r2SCAN with semicore states gives an O atom (bonded to 1 In and 2 Ga at 1.83 to 2.49 Å) in amorphous In-Ga oxide (In:Ga = 3:1) (defect-free, quenched sample 7) (remark: such values missed their lab check; a learned potential made the glass) a ¹⁷O quadrupole coupling C_Q (eQV_zz/h) of 5.56 MHz.
r2SCAN gives an O atom (bonded to 2 In and 1 Ga; 2.51 Å from the defect) at interstitial H (charge +1; as a hydroxyl; nearest metals Ga at 2.3 Å, Ga at 2.5 Å, Ga at 2.6 Å, Ga at 2.7 Å and Ga at 2.9 Å) in amorphous indium-gallium oxide (1:5 In:Ga) (remark: such values missed their lab check; a learned potential made the glass) a ¹⁷O quadrupole coupling C_Q (eQV_zz/h) of 5.09 MHz and a η (EFG) of 0.57.
HSE06 on r2SCAN geometries predicts that an O atom (bonded to 3 Ga and 1 Zn; 3.73 Å from the defect) at an O vacancy holding one H (charge +1; as H on metal; the missing O was bonded to 3 Ga; nearest metals Ga at 1.7 Å, Ga at 2.3 Å, Ga at 2.5 Å, Ga at 2.9 Å and Ga at 3.3 Å) in amorphous gallium-zinc oxide (5:1 Ga:Zn) (remark: such values missed their lab check; a learned potential made the glass) has a ¹⁷O quadrupole coupling C_Q (eQV_zz/h) of 3.33 MHz.
HSE06 on r2SCAN geometries predicts that an O atom (bonded to 1 In and 3 Zn; 2.63 Å from the defect) at an O vacancy holding two H (charge 0; as two H on metals; the missing O was bonded to 3 In and 1 Zn; nearest metals Zn at 2.3 Å, In at 2.3 Å, In at 2.4 Å, In at 2.5 Å and In at 3.0 Å) in In-Ga-Zn oxide (amorphous, 1:3:6 metal atomic ratio) (remark: such values missed their lab check; a learned potential made the glass) has a ¹⁷O quadrupole coupling C_Q (eQV_zz/h) of -2.83 MHz.